HSE predicts that O vacancy with 2 added H atoms near the monoclinic HfO₂(001)/amorphous SiO₂ interface (at a depth of 0.2 Å in monoclinic HfO₂ from interface 1) (remark: one site in one model; the defect moves or rebonds away from this site; the passivant doesn't stay bonded at the defect; not checked against measurements) has a passivation reaction energy (negative if exothermic) exchanging atoms with H2 molecules (Fermi level at mid-gap of monoclinic HfO2) of 0.19 eV.